Q: What does HSE06 (our DFT code, cutoff ev: 600, free layers: 2, k points: 12, layers: 4) give for oxygen adsorbed on a single atomic layer of technetium on ruthenium (0001) subjected to +2% strain?
A: The O adsorption energy from 1/2 to 1 ML is -2.94 eV.

Task: estimate the HSE06 (our DFT code, free layers: 3, layers: 6) result for a +4% strained Pt/Pt/Pd(111) slab with adsorbed O atoms.
Answer: O adsorption energy from 1/2 to 1 ML 0.22 eV

Task: estimate the r²SCAN (our DFT code, free layers: 2, k points: 12, layers: 4) result for O/Rh/Ir/Rh(111) at +1% strain.
Answer: O adsorption energy from 1/2 to 1 ML -0.97 eV

Q: What does RPA (GPAW, free layers: 2, layers: 4) give for oxygen on a monolayer of Co on Ir(111) at -4.8% strain?
A: The O adsorption energy from 1/2 to 1 ML is -1.19 eV.

Task: estimate the the mean of r²SCAN and BEEF-vdW result for O/Cr/Mo/Cr(110) at +3% strain (remark: a layer is far from its own lattice).
Answer: O adsorption energy from 1/2 to 1 ML -3.10 eV and energy of swapping the top two layers under oxygen 0.14 eV/atom

Q: What does HSE06 (VASP, free layers: 2, k points: 12, layers: 4, spin orbit: False) give for O/Re/Rh/Re(0001) at +3% strain?
A: The O adsorption energy from 1/2 to 1 ML is -3.24 eV.

Task: estimate the RPA (GPAW) result for O/Re(0001) at +9% strain.
Answer: O adsorption energy from 1/2 to 1 ML -3.59 eV

Task: estimate the RPA (GPAW, free layers: 2, layers: 4, spin orbit: False) result for O/Ru/Os/Ru(0001) at -2.5% strain.
Answer: O adsorption energy from 1/2 to 1 ML -1.26 eV